According to binary-encounter-Bethe (BEB) theory on Hartree-Fock orbitals with an ωB97M-V threshold, gaseous RuCl (name: ruthenium monochloride) (remark: not checked against measurements; its ionization threshold is unsure; Hartree-Fock's electronic state may differ from DFT's) has an electron-impact ionization rate coefficient (Maxwellian electrons, kT = 2 eV) of 5.2e-16 m³/s, an electron-impact ionization rate coefficient (Maxwellian electrons, kT = 3 eV) of 3.5e-15 m³/s, an electron-impact ionization rate coefficient (Maxwellian electrons, kT = 5 eV) of 1.9e-14 m³/s and an electron-impact ionization rate coefficient (Maxwellian electrons, kT = 10 eV) of 8.1e-14 m³/s. At the binary-encounter-Bethe (BEB) theory on Hartree-Fock orbitals with an ωB97M-V threshold level, gaseous ZrCl3(OiPr) (name: trichloro(isopropoxo)zirconium) (remark: not checked against measurements; Hartree-Fock's electronic state may differ from DFT's) shows an electron-impact ionization rate coefficient (Maxwellian electrons, kT = 2 eV) of 3.1e-16 m³/s, an electron-impact ionization rate coefficient (Maxwellian electrons, kT = 3 eV) of 3.2e-15 m³/s, an electron-impact ionization rate coefficient (Maxwellian electrons, kT = 5 eV) of 2.5e-14 m³/s and an electron-impact ionization rate coefficient (Maxwellian electrons, kT = 10 eV) of 1.4e-13 m³/s. According to binary-encounter-Bethe (BEB) theory on Hartree-Fock orbitals with an ωB97M-V threshold, gaseous CF2=C=CF2 (name: tetrafluoroallene) (remark: not checked against measurements) has an electron-impact ionization rate coefficient (Maxwellian electrons, kT = 2 eV) of 1e-16 m³/s, an electron-impact ionization rate coefficient (Maxwellian electrons, kT = 3 eV) of 9e-16 m³/s, an electron-impact ionization rate coefficient (Maxwellian electrons, kT = 5 eV) of 6.3e-15 m³/s and an electron-impact ionization rate coefficient (Maxwellian electrons, kT = 10 eV) of 3.9e-14 m³/s. According to binary-encounter-Bethe (BEB) theory on Hartree-Fock orbitals with an ωB97M-V threshold, gaseous ZrCl2(NH2)2 (name: diamidodichlorozirconium) (remark: not checked against measurements; Hartree-Fock's electronic state may differ from DFT's) has an electron-impact ionization rate coefficient (Maxwellian electrons, kT = 2 eV) of 2.8e-16 m³/s, an electron-impact ionization rate coefficient (Maxwellian electrons, kT = 3 eV) of 2.7e-15 m³/s, an electron-impact ionization rate coefficient (Maxwellian electrons, kT = 5 eV) of 1.9e-14 m³/s and an electron-impact ionization rate coefficient (Maxwellian electrons, kT = 10 eV) of 1e-13 m³/s. At the binary-encounter-Bethe (BEB) theory on Hartree-Fock orbitals with an ωB97M-V threshold level, gaseous SnCl2(SMe2) (name: dichloro(dimethyl sulfide)tin) (remark: not checked against measurements) shows an electron-impact ionization rate coefficient (Maxwellian electrons, kT = 2 eV) of 6.2e-16 m³/s, an electron-impact ionization rate coefficient (Maxwellian electrons, kT = 3 eV) of 4.8e-15 m³/s, an electron-impact ionization rate coefficient (Maxwellian electrons, kT = 5 eV) of 2.9e-14 m³/s and an electron-impact ionization rate coefficient (Maxwellian electrons, kT = 10 eV) of 1.5e-13 m³/s. According to binary-encounter-Bethe (BEB) theory on Hartree-Fock orbitals with an ωB97M-V threshold, gaseous SnMe3(iPr) (name: isopropyltrimethyltin) (remark: not checked against measurements) has an electron-impact ionization rate coefficient (Maxwellian electrons, kT = 2 eV) of 5.5e-16 m³/s, an electron-impact ionization rate coefficient (Maxwellian electrons, kT = 3 eV) of 4.3e-15 m³/s, an electron-impact ionization rate coefficient (Maxwellian electrons, kT = 5 eV) of 2.8e-14 m³/s and an electron-impact ionization rate coefficient (Maxwellian electrons, kT = 10 eV) of 1.5e-13 m³/s. According to binary-encounter-Bethe (BEB) theory on Hartree-Fock orbitals with an ωB97M-V threshold, gaseous Rh(NH2)3 (name: triamidorhodium) (remark: not checked against measurements; Hartree-Fock's electronic state may differ from DFT's) has an electron-impact ionization rate coefficient (Maxwellian electrons, kT = 2 eV) of 8.2e-16 m³/s, an electron-impact ionization rate coefficient (Maxwellian electrons, kT = 3 eV) of 4.7e-15 m³/s, an electron-impact ionization rate coefficient (Maxwellian electrons, kT = 5 eV) of 2.4e-14 m³/s and an electron-impact ionization rate coefficient (Maxwellian electrons, kT = 10 eV) of 1.1e-13 m³/s. According to binary-encounter-Bethe (BEB) theory on Hartree-Fock orbitals with an ωB97M-V threshold, gaseous MgF (name: magnesium monofluoride) (remark: not checked against measurements) has an electron-impact ionization rate coefficient (Maxwellian electrons, kT = 2 eV) of 5.1e-16 m³/s, an electron-impact ionization rate coefficient (Maxwellian electrons, kT = 3 eV) of 2.5e-15 m³/s, an electron-impact ionization rate coefficient (Maxwellian electrons, kT = 5 eV) of 1e-14 m³/s and an electron-impact ionization rate coefficient (Maxwellian electrons, kT = 10 eV) of 3.7e-14 m³/s.